First-principles data

With r2SCAN+rVV10, we obtain for MgNa2S6Sn2 [C2/m] a bulk modulus B0 of 43 GPa.